Computed values

NiSc6S4 (space group Cmcm); r2SCAN; average Bader volume of Ni 31.5 Å³; average Bader volume of Sc 12.2 Å³; average Bader volume of S 24.3 Å³